the relaxation of a second structure type (r²SCAN) predicts that LiZrGe (No. 129) has a ΔE<sub>g</sub>^DFT (initial phase → half-Heusler) of 0.00 eV and a volumetric change ΔV/V on adopting the C1_b (half-Heusler) structure of 13.9 %.
the relaxation of a second structure type (r²SCAN+rVV10) predicts that CsNaSe (No. 129) has a ΔE<sub>g</sub>^DFT (initial phase → half-Heusler) of 0.10 eV and a volumetric change ΔV/V on adopting the C1_b (half-Heusler) structure of 1.0 %.